Simulation summary

Task: estimate the GW (G₀W₀@PBE) result for tetragonal K$_2$MgH$_4$ [I4/mmm, No. 139].
Answer: calculated minimum direct band gap 6.183 eV

Q: What does r2SCAN+D3(BJ) give for Ga4Se3S [P3m1] (remark: doubtful)?
A: The mass density is 4.793 g cm⁻³.

Task: estimate the DFT (PBE) result for tetragonal ZrSiO$_4$ [P-4m2, No. 115].
Answer: E$_{form}$ -2.56 eV per atom
Experimentally, ZrSiO4 (α, I41/amd) has a formation enthalpy of -2031.2 kJ/mol (298 K).

Task: estimate the DFT (PBE) result for trigonal Ti$_2$NbAlC$_2$ [P3m1, No. 156] (external pressure of 3 GPa).
Answer: relative volume change -1.716 %